monoclinic CsBi4Te6 (caesium bismuth telluride) (C2/m), +2% isotropic strain within the (100) plane / DFT-PBEsol / electron effective mass 0.17 mₑ
rhombohedral C3I3N3 (R-3c) / r2SCAN+D3(BJ) / electron effective mass 1.30 mₑ
tetragonal Sr2TeSe2 (I4/mmm), under an applied pressure of 3 GPa / DFT-HSE06 / ΔV/V_0 -7.237 %
Sr3ZnSb2O9 (P-3m1) / PET-OMat-S (machine-learned potential) / volume 13.3 Å3/atom